1. HCHO* → HCO* + H* on Rh(111) with 1.3 hfac ligands per nm² preadsorbed, 1.57 nm² cell, hfac: hexafluoroacetylacetonate: optB88-vdW//rev-vdW-DF2 (remark: the same calculation in rev-vdW-DF2 missed its lab check on clean surfaces' barriers) forward barrier E_a,fwd, referenced to the adsorbed reactant 0.22 eV, reverse activation barrier from the separately adsorbed products 0.60 eV
2. fluorine-terminated rutile SnO2(110) at 9.3 F nm⁻², reaction Sn* + NMe3(g) → Sn(NMe3)* at a top Sn atom (originally bonded to 5 O and 1 F), A = 1.29 nm² per surface cell: ωB97M-V//r2SCAN+rVV10 (remark: not checked against measurements; a state may be metastable; sensitive to the slab's thickness) energy change on ligand uptake -0.47 eV
3. Cu [Fm-3m], Mn-F pair (Mn on Cu's site and F on Cu's site), 108-site supercell: RPBE on rescaled r2SCAN geometries (remark: the same calculation in r2SCAN missed its lab check on indium's pairs in Cu and Ag) binding energy E_b in the most energetically favorable arrangement identified (positive values indicate attraction) 0.280 eV
4. the gas-phase dissociation (SiCl3)2O → SiCl3O + SiCl3, parent molecule: hexachlorodisiloxane: CCSD(T)//ωB97X-D3(BJ) (remark: not checked against measurements) D_0 6.03 eV
5. gas-phase InF3 + SiH2Cl2 ligand-exchange product complex before dissociation into InHF2 and SiHCl2F, multiplicity: singlet: PW6B95-D3(BJ)//ωB97X-D3(BJ) (remark: not checked against measurements) ΔH(298 K) relative to separated reactants -167.7 kJ mol⁻¹
6. aqueous cleavage of the Si-Si bond of Si(OSiH3)2(SiH3)-SiH3 (a cluster model of silicon under its native oxide) by F⁻, with 3 extra explicit water molecules and 1 M etchant, via an associative route: ωB97M-V/C-PCM//B3LYP-D4 (remark: this method missed its lab check; the change with temperature is unreliable; B3LYP-D4 and ωB97M-V disagree, so the saddle may be misplaced) log10 of the per-bond transition state theory rate in s⁻¹ at 80 °C in 1 M etchant 3.8
7. Ti diffusion along the (11-24)[1-100] symmetric tilt grain boundary in hcp Ru: PBEsol (remark: the same calculation in r2SCAN missed its lab check) E(substitutional Ti) − E(most stable Ti state there) 0.00 eV, excess energy of the Ti_Ru–V_Ru defect complex over the most favorable Ti state there 0.74 eV, ΔE of the Ti interstitial or interstitialcy vs. the most stable Ti configuration there 1.18 eV
8. amorphous phase of In-Ga-Zn-O with 1:3:6 cation stoichiometry, O atom (bonded to 1 Ga and 3 Zn; 3.20 Å from the defect) at an O vacancy with one H 3.6 Å away (charge -1; as H on metal; the missing O was bonded to 4 Zn; the metals nearest to the vacant site are Zn at 1.6 Å, In at 1.6 Å, Zn at 1.9 Å, Zn at 3.3 Å and Zn at 3.5 Å): r²SCAN (remark: not checked against measurements; a learned potential made the glass; metals trap two of the electrons, and in HSE06 such forms are almost never as stable as charge +1; without the cell's charged background, about 0.2 eV higher per unit of positive charge; with the core hole its sign may differ) initial-state O 1s core-level binding energy shift relative to the O average in the defect-free film -0.45 eV, initial-state O 1s core-level binding energy shift relative to the same atom in the defect-free structure -0.01 eV
9. a Ga vacancy near the interface of SiO2 on the polar faces of GaN, 3.3 Å into the GaN from interface 1, the Ga face, (0001), of GaN against SiO2, at a site bonded to 4 N, Fermi level at the VBM of GaN, against α-Ga: HISS (remark: one site in one model; the defect moves or rebonds away from this site; a hybrid's energy for a metal is a doubtful reference; not checked against measurements) formation energy, charge state +3 4.62 eV, formation energy, charge state +2 5.71 eV
10. α-cristobalite SiO2(101) terminated by 4.9 non-geminal single silanol groups per nm², reaction O-SiH2(NHtBu)* + O3 → O-SiH(NHtBu)(OOOH)* (oxidant's insertion; following O-H* + SiH2(NHtBu)2 → O-SiH2(NHtBu)* + tBuNH2; the grafted Si is bonded to one O of the surface), lateral cell area of 1.63 nm²: transition-state theory on RPBE//r2SCAN+rVV10 (remark: not checked against measurements; one determinant describes ozone poorly) log10 r (r in s⁻¹ per free site), from the gas phase at 1 Torr and 100 °C -0.1, log10 r (r in s⁻¹ per free site), from the gas phase at 1 Torr and 200 °C 0.3, log10 r (r in s⁻¹ per free site), from the gas phase at 1 Torr and 300 °C 0.6, log10 r (r in s⁻¹ per free site), from the gas phase at 1 Torr and 400 °C 0.8
11. oxygen vacancy in amorphous indium–aluminum–zinc oxide (In:Al:Zn atomic ratio 3:1:2), averaged across sites, E_F at the CBM, relative to half the O2 energy: DD-PBE0 (remark: a learned potential made the glass; not checked against measurements; some of its traps are shallow in r2SCAN, and may ionise in a larger cell) formation energy of the defect in the 0 charge state 3.64 eV
12. Hf0.25Zr0.75O2 + 3.12 at.% Si (cation basis), orthorhombic Pbca, antipolar, fully relaxed Zr24Hf7SiO64 supercell, one special quasi-random structure: LDA (remark: not checked against measurements) calculated band gap E_g (counting any defect levels) 3.63 eV
13. (Be, Zr)-codoped AlN in the rocksalt structure (12.5% and 12.5% of cation sites, respectively), fully relaxed Al36Be6Zr6N48 supercell, one special quasi-random structure: PBEsol (remark: not checked against measurements) a 4.134 angstrom
14. amorphous In-Zn oxide (In:Zn = 1:2), Zn atom (bonded to 5 O; 3.35 Å from the defect) at an O vacancy holding one H (charge -1; as H on metal; the missing O was bonded to 3 Zn; nearest metals Zn at 1.7 Å, Zn at 1.7 Å, Zn at 2.8 Å, Zn at 3.1 Å and In at 3.1 Å): r²SCAN (remark: such values missed their lab check; a learned potential made the glass; it may ionize in a larger cell; metals trap two of the electrons, and in HSE06 such forms are almost never as stable as charge +1; includes a lasting rearrangement of the glass) zinc-67 quadrupolar coupling C_Q 14.3 MHz, EFG asymmetry parameter η 0.72
15. niobium disilicide (NbSi2) [P6_222], magnesium substitutional on silicon (Mg_Si): optB86b-vdW on r2SCAN geometries (remark: not checked against measurements) dissolution energy of Mg with elemental bulk Mg and Si as reference states 1.33 eV
16. polar orthorhombic (Pca21) HfO2 with Y on 12.5% of the cation sites and compensating vacancies on 3.12% of the O sites, with the dopants filling adjacent cation planes in turn, normal to the polar phase's c axis, stress-free, Hf28Y4O62 cell, uniform polarization reversal with oxygen crossing the cation planes, through Pbcm: r2SCAN+rVV10 (remark: a more distorted form of the stress-free polar phase is lower; includes an atom's hop to another site) mean anion displacement relative to the cations 0.771 angstrom, Z* of an anion averaged over its travel -2.02 e
17. rock salt magnesia, pair made of a sodium substitutional on magnesium and a lithium substitutional on magnesium (Na_Mg–Li_Mg), ground-state structure at each charge state q: r²SCAN (remark: the pair may not be bound; not checked against measurements) algebraically smallest eigenvalue of P_ij, the elastic dipole tensor, in the -2 charge state with E_F at the valence-band edge (positive if the crystal expands) 7.1 eV, intermediate principal double-force moment of the defect (elastic dipole, positive = expansive), charge -2, Fermi level at the top of the valence band 7.2 eV, largest principal value of the elastic dipole tensor in charge state -2 with the Fermi level at the VBM (positive for lattice expansion) 8.0 eV
18. anatase TiO2:Ce (I41/amd) with Ce_Ti on 6.25% of Ti sites, 1.8×10²¹ cm⁻³, without spin-orbit coupling, periodic arrangement of neutral dopant atoms, undoped bulk r2SCAN cell dimensions: TASK on r2SCAN geometries (remark: not checked against measurements) free-carrier-to-dopant ratio n_free/N_dop (carriers in host bands) 0.00
19. the reaction (CH3)2NNH2* → N(CH3)2* + NH2* on Mo(110) precovered with 3.6 PF3 per nm², 1.12 nm² cell: rev-vdW-DF2 stretched N–N distance of the dissociating bond in the transition state 1.91 angstrom, magnitude of the imaginary frequency at the transition state in the rigid-slab approximation 497 cm^-1, q_Bader(ads) at the TS -0.12 e, ΔE_ZPE‡ for the forward reaction -0.12 eV
20. oxygen atom adsorbed on the Al/Rh termination of RhAl(110), oxygen coverage of 1.3 nm⁻², most stable position: rev-vdW-DF2 Δr_max (host atoms) 0.13 angstrom, host-lattice strain energy 0.15 eV
21. Si–H bond cleavage in SiH2(OH)-H by HF in aqueous solution, with 3 extra explicit water molecules and 1 M etchant, via an associative route: ωB97M-V/SMD//B3LYP-D4 (remark: this method missed its lab check; in ωB97M-V/SMD it lies below a neighboring minimum, so is no barrier from that side) relative Gibbs free energy of TS1 (Si-F bond forming and 2 H transfers, 25 °C, separated reactants set to zero) 53.1 kJ mol⁻¹
22. bare Co(0001), C atom (in C5H5Co; bonded to H, 2 C and Co; one of 5 alike) of the adsorbed product of the step Co(C5H5)(CO)* → Co(C5H5)* + CO* (earlier: CoCp(CO)2 dissociates at its bond to CO), coverage 1.19 per nm²: r2SCAN ΔSCF on r2SCAN+rVV10 geometries (remark: not checked against measurements; the product may have lower forms) core-level C 1s binding-energy shift (relative to C bonded to H, 2 C and Co in gaseous CoCp(CO)2, after adding the adsorbate-free surface's work function) -2.01 eV, initial-state part of the C 1s shift (relative to C bonded to H, 2 C and Co in gaseous CoCp(CO)2, after adding the adsorbate-free surface's work function) 0.17 eV, final-state (screening) part of the C 1s shift (relative to C bonded to H, 2 C and Co in gaseous CoCp(CO)2, after adding the adsorbate-free surface's work function) -2.18 eV
23. gas-phase abstraction Rh(EtCp)(cod) + CH3 → Rh(cyclo[C(CH2CH2)CHCHCHCH])(cod) + CH4, cod: 1,5-cyclooctadiene: PW6B95-D3(BJ)//ωB97X-D3(BJ) (remark: the same calculation in ωB97M-V missed its lab check on activation energies) ΔH‡(298 K) relative to separated reactants on the doublet surface 43.8 kJ mol⁻¹
24. amorphous In-Ga mixed oxide with a molar In-to-Ga ratio of 3:1, In atom (neighbours O at 2.10, 2.10, 2.22, 2.34 and 2.43 Å; H at 1.82 Å; nearest metal In at 3.23 Å; 1.82 Å from the defect) at interstitial H (charge -1; as H on metal; nearest metals In at 1.8 Å, In at 1.9 Å, Ga at 2.8 Å, In at 3.1 Å and In at 3.4 Å): r²SCAN (remark: such values missed their lab check, which had only other elements; a learned potential made the glass; usually not the lowest form at this charge) ¹¹⁵In NMR quadrupolar coupling parameter C_Q -282 MHz, EFG asymmetry parameter η 0.83
25. the aqueous cleavage of the Al-O bond of Al(OH)F(H2O)-OAl(OH)2(H2O) (a cluster model of Al2O3) by HF2⁻, 3 further explicit waters, etchant at 1 mol/L, a path on which the metal first binds the new group: LC-ωPBE-D3(BJ)/SMD//B3LYP-D4 (remark: this method missed its lab check; includes the metal's uptake of water; the metal may hold too few waters; forms with a further bridge, which can be much lower, were left out) ΔG of the product complex vs. separated reactants (25 °C) -67.4 kJ mol⁻¹
26. reaction Al(CH3)2Cl* → Al(CH3)Cl* + CH3* on Al-terminated γ-TiAl(110) precovered with 7.3 Br per nm², lateral cell area: 1.37 nm²: harmonic transition-state theory on optB88-vdW//rev-vdW-DF2 (remark: the same calculation in rev-vdW-DF2 missed its lab check on clean surfaces' barriers; the layer has a lower arrangement that the search missed; the barrier may be too high, as the path starts above the reactants' lowest state; the surface itself rearranges; may include a further rebuilding of the surface; any barrier to entering the layer is left out; may be too fast, as any rise to the separated fragments isn't counted) log10(s_r) at 300 °C, with s_r the reactive sticking coefficient without blocking by the layer -3.7
27. amorphous In-Ga mixed oxide with a molar In-to-Ga ratio of 1:5, Ga atom (with a share of the trapped electrons; neighbours O at 1.85, 1.92 and 1.94 Å; nearest metal Ga at 2.47 Å; 3.11 Å from the defect) at interstitial H (charge -1; as a hydroxyl; nearest metals Ga at 2.6 Å, In at 2.7 Å, Ga at 2.8 Å, Ga at 3.1 Å and Ga at 3.2 Å): HSE06 ΔSCF on r2SCAN geometries (remark: not checked against measurements; a learned potential made the glass; metals trap two of the electrons, and in HSE06 such forms are almost never as stable as charge +1; includes a lasting rearrangement of the glass; without the cell's charged background, about 0.2 eV higher per unit of positive charge) Ga 2p chemical shift in binding energy, referenced to the average of all Ga sites in the defect-free film -0.47 eV
28. Rh-for-Zr substitution in amorphous Zr41Si11N48, site-averaged: PBEsol on r2SCAN geometries (remark: not checked against measurements; a learned potential made the glass; some hops don't start from their lowest state; only 2 sites gave a value; sites were chosen for an easy hop of the host's atom) E_bind to an adjacent Zr vacancy (> 0 for attraction) -1.12 eV, vacancy-mechanism activation energy referenced to Zr self-diffusion, ΔE_m − E_b with E_b positive for attraction -0.16 eV
29. 6-cation-layer unsupported (101) slab of anatase TiO2 (space group I41/amd), dopants in the middle layers: 1 Y for Ti and 1 interstitial H in a bare 2×1 cell of 39 Å²: LDA on r2SCAN+rVV10 geometries (remark: not checked against measurements) solution energy (taking up bixbyite Y2O3 and H2O and giving off rutile TiO2) 0.379 eV per Y, abs. change in face-to-face E_vac offset (doped vs. undoped) 0.12 eV
30. interstitial-type Na defect near the boundary of non-crystalline HfO2 on non-crystalline InGaZn4O7, 1.0 Å into the amorphous InGaZn4O7 from interface 2, bonded to 6 O + 1 Zn at charge +1, Fermi level at the VBM of amorphous InGaZn4O7, against bcc Na: HSE06 (remark: one site in one model; includes a wider rearrangement of the stack; the defect moves or rebonds away from this site; a hybrid's energy for a metal is a doubtful reference; not checked against measurements) formation energy, charge state +1 -3.32 eV
31. interstitial O near the interface of SiO2 on Si(110), 3.2 Å into the amorphous SiO2 from interface 1, bonded to 2 Si at charge 0, bonded to 1 H + 1 Si at charge -2, Fermi level at the VBM of Si, against O2 molecules: HISS (remark: one site in one model; its rebonding leaves an atom further out short of a bond; the defect moves or rebonds away from this site; not converged with the cell's size; not checked against measurements) formation energy, charge state -2 1.30 eV
32. monoclinic arsenic(III) selenide, niobium substitutional on arsenic (Nb_As), 4e position, CN = 3 (Se), average neighbour distance 2.43 Å: G0W0 from r2SCAN + r2SCAN+rVV10 relaxation energies (remark: less sure for a partly filled d or f shell; not converged with the cell's size; not checked against measurements) transition level ε(2+/+) measured from the VBM 0.61 eV